The Mg_Si–Vac_N complex in beta-silicon nitride (charge 0, spin 1/2, on the N site with 3 Si at a mean 1.73 Å, about Cs symmetry, nucleus: N with 3 Si at 1.69 to 1.75 Å, 1.69 Å from the atom with the most spin) was studied in HSE06 hybrid DFT (remark: this charge is never the stable one), where its isotropic hyperfine parameter A_iso of ¹⁴N equals 18.1 MHz, its nitrogen-14 anisotropic hyperfine parameter (A∥ − a)/2 equals 3.31 MHz, its quadrupolar coupling constant C_Q for nitrogen-14 equals -2.03 MHz, its asymmetry parameter η equals 0.14, its net spin within the atom's Voronoi cell equals 0.065 electrons and its N_s↑ − N_s↓ in the atom's PAW sphere equals 0.007 electrons. the product-side complex on the gas-phase ligand-exchange pathway from MoO₂Cl₂ + Zn(C₂H₅)₂ to MoO₂(C₂H₅)Cl + Zn(C₂H₅)Cl (singlet) was studied in ωB97X-D3(BJ), where its d(Zn–Cl) for the bond formed by the reaction equals 2.23 Å and its MBO(Zn–Cl) for the bond formed during the reaction equals 0.66. Within LAK + Boltzmann transport with a constant mean free path, CuSb₂Y (space group P4/nmm) (r2SCAN structure) (remark: the same calculation in r2SCAN missed its lab check; the mean Hall coefficient's sign depends on the scattering that is assumed; so anisotropic that a polycrystal's value can lie far from the mean) is found to have an ordinary R_H at 295 K (H ∥ a, low-field limit, negative if electron-like) of 2.26 ×10⁻¹⁰ m³/C, a low-field ordinary R_H (295 K, H ∥ c) of 3.69 ×10⁻¹⁰ m³/C and a direction-averaged ordinary low-field Hall coefficient R_H at 295 K (negative for electrons) of 2.74 ×10⁻¹⁰ m³/C. Within r2SCAN meta-GGA, a Bᵢ center in quartz (silica) (space group P3₂21) (charge +1, C1 symmetry, local vibrational mode: the 2nd highest of 3) (remark: the structure may be metastable in r2SCAN) is found to have a squared amplitude of the normalised mass-weighted eigenvector on one O atom at a distance of 1.31 Å from the defect B of 0.34, a squared amplitude of the normalised mass-weighted eigenvector on one O atom at a distance of 1.30 Å from the defect B of 0.26, a fraction of the mode's kinetic energy localized on the defect's B atom of 0.25 and an angle between the c axis and the displacement of the defect B atom of 66 degrees.